Computed values

an O vacancy near the interface of HfO2/SiO2 on Si(110), 0.2 Å into the amorphous SiO2 from interface 1, the upper (110) face of Si against SiO2, at a site bonded to 2 Si by HISS (remark: one site in one model; shallow levels aren't counted) -> most stable charge state over the full Si bandgap 0.00 e
amorphous InGaZnO_x (In/Ga/Zn molar ratio 1/4/1), O atom (neighbours Ga at 1.88 Å (which has 3 O), Zn at 1.92 Å (4 O), In at 2.09 Å (5 O); 2.92 Å from the defect) at an O vacancy (charge 0; the missing O was bonded to 3 Ga and 1 Zn; nearest metals Ga at 1.4 Å, Ga at 1.8 Å, Ga at 2.4 Å, Zn at 2.5 Å and Ga at 3.7 Å) by LAK on r²SCAN geometries (remark: such values missed their lab check; a learned potential made the glass) -> ¹⁷O quadrupole coupling constant (C_Q) 4.88 MHz, EFG asymmetry parameter η 0.48
F/Au(100) with 5.9 F atoms nm⁻² adsorbed on the originally clean surface, reaction HF(g) → F(surface) + 1/2 H2(g), simulation cell with a 1.34 nm² cross-section parallel to the surface by rev-vdW-DF2//r²SCAN+rVV10 (remark: r2SCAN+rVV10 missed its lab check) -> average reaction energy from zero to this coverage 0.84 eV
amorphous oxide of Ga and Zn in the atomic ratio 1:1, Zn atom (bonded to 5 O; 3.99 Å from the defect) at an O vacancy with one H 4.0 Å away (charge -1; as H on metal; the missing O was bonded to 2 Ga and 2 Zn; the metals nearest to the vacant site are Ga at 1.3 Å, Zn at 1.8 Å, Zn at 2.1 Å, Zn at 3.2 Å and Zn at 3.4 Å) by LAK on r²SCAN geometries (remark: such values missed their lab check; a learned potential made the glass; metals trap two of the electrons) -> ⁶⁷Zn C_Q 15.9 MHz
(0001) surface of β-Si$_3$N$_4$ terminated by NH$_2$ (6.0 nm⁻²) and NH (6.0 nm⁻²), etch step (*N)GeF3 + HF(g) → *NH + GeF4(g) (HF breaking the last Ge-N back bond; once the site has reacted with 2 HF; Ge in place of the reacting Si atom; the site also has a dative bond to *NH; the site also has a dative bond to *NH2), computational cell spanning 1.50 nm² in the surface plane by HSE06-D3(BJ)//r²SCAN+rVV10 (remark: other bonds change too; the reference surface relaxed to a lower form) -> calculated electronic gap of the thin product slab (surface states included, no gas-phase products present) 4.16 eV, vacuum-aligned highest occupied level of the product slab, free of gaseous products -4.88 eV, E$_{LUMO}$ of the reacted slab (E$_{vac}$ = 0, any gas product removed) -0.72 eV
H-covered Si(110) surface, apart from the reacting sites, reaction Ga(CH3)3(g) → Ga(CH3)2* + CH3* (dissociative adsorption) at two top atoms that face each other across a trough (bare Si and bare Si), cell cross-section 1.25 nm² parallel to the surface by r²SCAN+rVV10 -> ZPE shift of the initial-state adsorption energy (before reaction) 0.00 eV, change in zero-point energy from the separated reactants to the product 0.05 eV
bare tetragonal SrTiO3(001), SrO-ended, ordered monolayer of the amine C12H27N (R-NH2 → RNH2*, R = dodecyl), 3.3 molecules per nm², 1 per cell by r²SCAN+rVV10 on rev-vdW-DF2 geometries (remark: this kind of calculation missed its lab check; such changes were mostly too negative) -> WF shift vs. uncoated substrate (flat-band vacuum-level step) 0.27 eV
MoH2Cp2 adsorbed on Mo(321) precovered with 6.6 CO per nm², 1.67 nm² cell by r²SCAN+rVV10//rev-vdW-DF2 (remark: the same calculation in rev-vdW-DF2 missed its lab check on clean surfaces; an adsorbate's ring lies on the surface, and has nearly left its metal; it may split as it lands) -> change in adsorption energy relative to the clean surface (positive = weaker binding) 1.37 eV
monoclinic HfO2 (P21/c), Al on Hf's site next to In on Hf's site, charge -1, spin 1/2, about C1 symmetry, nucleus: Hf with 7 O at 2.07 to 2.21 Å, 3.13 Å from the atom with the most spin by PBEsol on HSE06 geometries (remark: this charge is never the stable one) -> net spin within the atom's Voronoi cell -0.003 electrons
HCOOH adsorbed on bare hexagonal La2O3(0001), coverage 0.83 per nm², reacted: split into CHO2 (on La) and H (on O), 1 O-H bond opened by r²SCAN+rVV10 (remark: other products may be lower) -> E$_{ads}$ for reactive adsorption from the gas phase (negative if exothermic) -1.95 eV
excess fluorine atom in a-Ru$_{37}$Ta$_{37}$N$_{26}$, avg. over cells, w/o ZPE by r2SCAN meta-GGA (remark: not checked against measurements; a most stable site has a host atom moved to another place, and a lower one may have been missed; a learned potential made the glass) -> E$_{sol}$ (most stable site, per atom, vs. F$_2$ gas) -3.45 eV
orthorhombic Si1 Ti1 (Pnma), Li substitutional on Si, chemical potentials bounded by the elemental phases or spontaneous vacancy formation, competing compounds not considered by optB86b-vdW on r²SCAN geometries (remark: not checked against measurements) -> solution energy of Li under Ti-rich conditions, relative to bulk Li 0.58 eV, solution energy of Li under Si-rich conditions, relative to bulk Li 2.13 eV
amorphous oxide of In and Ga in the atomic ratio 2:1, In atom (bonded to 7 O at 2.10 to 2.44 Å), quenched structure 8, no defects by r²SCAN with semicore states (remark: such values missed their lab check, which had only other elements; a learned potential made the glass) -> ¹¹⁵In quadrupolar coupling constant C_Q 186 MHz
4H-SiC, Be–P defect pair (Be$_{Si}$–P$_{C}$), 4H polytype, charge 0, spin 1/2, on the hexagonal site of Si and the quasi-cubic site of C, about C1 symmetry, nucleus: C with 1 Be at 1.81 Å and 3 Si at 1.85 to 1.86 Å, 3.0 Å from the atom with the most spin by HSE06 hybrid DFT -> carbon-13 contact hyperfine coupling 6.61 MHz, ¹³C anisotropic hyperfine parameter b (A∥ = a + 2b) 6.18 MHz, net spin within the atom's Voronoi cell 0.057 electrons, s-orbital spin population in the atom's PAW sphere 0.002 electrons, local p-channel spin population (PAW-sphere projection) 0.033 electrons
wurtzite AlN (P63mc), Li on Al's site next to Y on Al's site, charge -1, spin 1/2, about Cs symmetry, nucleus: Al with 4 N at 1.87 to 1.90 Å, 3.09 Å from the atom with the most spin by r²SCAN on HSE06 geometries -> ²⁷Al quadrupolar coupling constant -1.69 MHz, net spin within the atom's Voronoi cell -0.001 electrons
Ge-I, substitutional Hg dopant, at the measured lattice, charge 0, spin 1, about C3v symmetry, nucleus: Ge with 4 Ge at 2.43 to 2.46 Å, 3.99 Å from the atom with the most spin, mean of 3 alike by DD-PBE0 on HSE06 geometries (remark: the ground state is unsure; probably depends on the cell's size; sensitive to the k-mesh; the isotropic part lacks core polarization) -> isotropic component of the germanium-73 hyperfine tensor -0.73 MHz, anisotropic ⁷³Ge hyperfine coupling constant b (A∥ = a + 2b) -0.44 MHz
rutile GeO2 (P42/mnm), Nb migration by the vacancy mechanism, path: the lowest for long-range travel along one line, on Ge's site, paired with a vacancy of Ge, charge -3 by HSE06 hybrid DFT (remark: a rival form or path lies close; not checked against measurements) -> ΔP$_{min}$, lowest principal value of the transition-state elastic dipole tensor less the orientational average of the ground-state one (P > 0 for expansion) 2.9 eV, middle eigenvalue of ΔP = P$_{saddle}$ − ⟨P$_{ground}$ state⟩, with ⟨ ⟩ the average over orientations (positive for lattice expansion) 15.7 eV, largest principal value of the saddle-point elastic dipole tensor relative to the orientationally averaged ground-state dipole tensor (positive for lattice expansion) 17.3 eV
zircon (ZrSiO$_4$), N–N defect pair (N$_{O}$–N$_{O}$), charge +1, spin 1/2, about C1 symmetry, nucleus: O with 1 Si at 1.61 Å and 2 Zr at 2.15 to 2.31 Å, 2.83 Å from the atom with the most spin by DD-PBE0 on HSE06 geometries (remark: a lower, rearranged state exists) -> Fermi contact hyperfine coupling a$_{iso}$ of ¹⁷O -3.53 MHz, anisotropic part b of the ¹⁷O hyperfine interaction (A∥ = a$_{iso}$ + 2b) -2.71 MHz, ¹⁷O quadrupolar coupling constant C$_Q$ -2.79 MHz, net spin within the atom's Voronoi cell 0.014 electrons
diamond (C), substitutional Sc dopant, charge -1, atom: C with 3 C at 1.48 Å and 1 Sc at 1.91 Å, 1.9 Å from the defect by r²SCAN ΔSCF (remark: such values missed their lab check; one k-point can split like atoms by about 0.3 eV) -> binding-energy shift of the C 1s photoemission peak from its position in the defect-free material -3.59 eV, C 1s BE shift due to initial-state effects, relative to the perfect lattice -3.50 eV, final-state contribution to the C 1s core-level shift relative to the perfect crystal -0.09 eV
amorphous InGaZnO_x (In/Ga/Zn molar ratio 1/1/2), Ga atom (bonded to 4 O; 2.13 Å from the defect) at an O vacancy (charge 0; the missing O was bonded to 2 Ga and 1 Zn; nearest metals Zn at 1.5 Å, Ga at 1.8 Å, Ga at 2.1 Å, Zn at 3.1 Å and Zn at 3.3 Å) by r2SCAN meta-GGA (remark: not checked against measurements; a learned potential made the glass; includes a lasting rearrangement of the glass; with the core hole its sign may differ) -> Ga 1s XPS binding energy shift (initial-state approximation) referenced to the mean of all Ga sites in the defect-free film -0.14 eV, initial-state Ga 1s core-level binding energy shift relative to the same atom in the defect-free structure -0.16 eV
hydroxylated α-Al2O3(0001), with 15.3 bridging OH per nm², band of the bend of OH bonded to two Al (the 3rd highest in wavenumber of 4 such; one mode per cell) at the reacting site after the step O-H* + Si(nPr)Cl3 → O-Si(nPr)Cl2* + HCl, 1.4 nm² cell by DFT (PBEsol) (remark: not checked against measurements; the product may have lower forms; rough, from few k-points) -> IR band intensity per simulation cell (sum over both field directions parallel to the surface) 41 km/mol
initially bare GaN(10-10), after replacing 3.0 N per nm² by 3 F each, reaction N(surface) + 3/2 F2(g) → 3 F(surface) + 1/2 N2(g), 0.99 nm² cell by r²SCAN+rVV10 (remark: not checked against measurements) -> average reaction energy from zero to this coverage -11.25 eV
reaction Si3H8* + Cl* → SiH3SiH2SiH2* + HCl* on Ni-terminated δ-Ni2Si(100) (axes b < a < c) precovered with 5.7 Cl per nm², 1.05 nm² of surface per periodic cell by r²SCAN+rVV10//rev-vdW-DF2 (remark: not checked against measurements; an adsorbed state may be short-lived; it may split as it lands; an adsorbate has partly split) -> energy of reaction with all species adsorbed separately -0.02 eV
the aqueous oxidation of the Si-H bond of SiH(SiH3)2-H (a cluster model of silicon) by H2O2, 4 further explicit waters, etchant at 1 mol/L, multistep oxidation by DLPNO-CCSD(T)/CBS//B3LYP-D4 plus ωB97M-V/SMD solvation (remark: this method missed its lab check) -> maximum Gibbs energy rise from the reactants or any minimum to a later transition state at 25 °C 145.4 kJ/mol, log10 of the per-bond transition state theory rate in s⁻¹ at 25 °C in 1 M etchant -12.7
amorphous oxide of In and Zn in the atomic ratio 2:1, O atom (of a hydroxyl; neighbours Zn at 2.10 Å (which has 4 O), In at 2.15 Å (5 O), In at 2.23 Å (5 O); H at 1.016 and 2.27 Å; 1.02 Å from the defect) at two interstitial H from a split H2 (charge 0; as one H on metal and a hydroxyl; the metals nearest to either H are Zn at 1.8 Å, In at 2.0 Å, Zn at 2.5 Å, In at 2.6 Å and In at 2.6 Å) by r2SCAN meta-GGA (remark: such values missed their lab check; a learned potential made the glass; the sign means little, as η is near 1) -> ¹⁷O quadrupole coupling constant (C_Q) -2.58 MHz, EFG asymmetry parameter η 0.87
adsorption of SiHCl$_3$ on fluorinated anatase TiO$_2$(101) bearing 5.2 terminal and 5.2 bridging F per nm², molecular adsorbate, areal density 0.86 nm⁻² by ωB97M-V//r²SCAN+rVV10 (remark: not checked against measurements) -> adsorption energy (negative if bound) -0.36 eV
Pt (Fm-3m), in tension along [111], other stresses relaxed by r2SCAN meta-GGA (remark: a lower, probably false magnetic state was set aside; past the first instability in r2SCAN) -> E$_{strain}$ at tensile strain ε = 20% 242.6 meV per atom, E$_{strain}$ at tensile strain ε = 22.5% 292.1 meV per atom, E$_{strain}$ at tensile strain ε = 25% 341.7 meV per atom, E$_{strain}$ at tensile strain ε = 27.5% 390.9 meV per atom, E$_{strain}$ at tensile strain ε = 30% 439.2 meV per atom
CuInP$_2$S$_6$-type CuGaP$_2$S$_6$ monolayer, zero polar displacement, variable-cell relaxed by r²SCAN+rVV10 (remark: not checked against measurements) -> energy relative to the polar phase 192.69 meV per 10-atom cell
(Bi, Na) co-doped BaTiO$_3$ perovskite (1 Bi and 1 Na on Ba sites per 8 f.u.), lowest-energy configuration found, relaxed to zero stress, space group Cm by r²SCAN+rVV10 (remark: not checked against measurements; functionals give different space groups) -> avg. bond distance for Ba 2.814 Å, length of the shortest bond to any barium atom 2.699 Å, effective coordination number of Ba 11.7, maximum displacement of barium atoms from their ideal sites 0.20 Å, avg. bond distance for Bi 2.363 Å, length of the shortest bond to any bismuth atom 2.302 Å
bixbyite In$_2$O$_3$ (Ia-3), Hf–vacancy defect pair (Hf$_{In}$–V$_{In}$), charge -1, spin 1/2, on the In site with 6 O at a mean 2.18 Å and the In site with 6 O at a mean 2.19 Å, about C1 symmetry, nucleus: In with 6 O at 2.14 to 2.20 Å, 4.5 Å from the atom with the most spin by PBEsol on HSE06 geometries (remark: this charge is never the stable one) -> ¹¹⁵In nuclear quadrupole coupling constant 143 MHz, net spin within the atom's Voronoi cell 0.001 electrons
Ge-Ce co-doped m-ZrO$_2$ (P21/c), 3.12 cat% Ge and 3.12 cat% Ce, 0 GPa, Zr$_{30}$GeCeO$_{64}$ quasirandom supercell, single configuration by r²SCAN+rVV10 (remark: not checked against measurements) -> shortest cell edge in the pseudocubic setting 5.146 Å, intermediate pseudocubic lattice parameter 5.193 Å, length of the longest pseudocubic cell edge 5.349 Å
surface reaction cyclo[CH(SiI)CHCHCHCH](ads) → cyclo[CH(Si)CHCHCHCH](ads) + I(ads) on ScSi(010) with Sc/Si termination (cell with c < a < b) by optB88-vdW//rev-vdW-DF2 (remark: the same calculation in rev-vdW-DF2 missed its lab check) -> energy barrier for the surface reaction from the adsorbed initial state 0.06 eV